{"formula": "amorphous SiO₂ surface with 1.4 free OH/nm²", "case": "etch step (*O)3Si(OH) + HF(g) → (*O)2SiF(OH) + *OH (HF breaking the Si-O back bond, with a neighbouring group of the surface as the proton's relay), Si site with initial Si-O bond lengths of 1.62, 1.63, 1.65 and 1.66 Å, cleavage of the 1.63 Å bond, 1.45 nm² surface cell", "xc": "HSE06-D3(BJ)//r²SCAN+rVV10", "remark": "not checked against measurements; one patch of a glass that a learned potential made; one site of one small amorphous model; other bonds change too; the surface is metastable, as it has a lower form", "reaction energy (from the separated reactants to the product) [eV]": -1.35}
{"formula": "CH₃_ad → CH₂_ad + H_ad on Ru(0001) with a pre-existing CH₃ adlayer of density 6.9 nm⁻²", "case": "surface cell area 1.02 nm²", "xc": "RPBE//rev-vdW-DF2", "remark": "not checked against measurements", "reaction energy (each species adsorbed separately) [eV]": 0.44}
{"formula": "Mo(C₆H₆)(CO)* → Mo(C₆H₆)* + CO* on Mo(110) precovered with 8.0 O atoms/nm²", "case": "surface cell area 1.12 nm²", "xc": "optB88-vdW//rev-vdW-DF2", "remark": "this method puts whole depositions too far uphill; the layer rearranges into a higher form than its reference, and a lower one may exist", "reaction energy (each species adsorbed separately) [eV]": 0.40}
{"formula": "dissociation of adsorbed Al(CH₃CH(CH₂)CH₃)Br into adsorbed Al(CH₃CH(CH₂)CH₃) and adsorbed Br on the Al-terminated Al₃Ti(110) surface", "xc": "r²SCAN+rVV10//rev-vdW-DF2", "remark": "this method puts whole depositions too far uphill", "reaction energy (each species adsorbed separately) [eV]": 0.19}
{"formula": "splitting of CCHCO* into co-products CHC* and CO* on the (111) face of rhodium", "xc": "rev-vdW-DF2", "remark": "not checked against measurements", "reaction energy (each species adsorbed separately) [eV]": -0.61}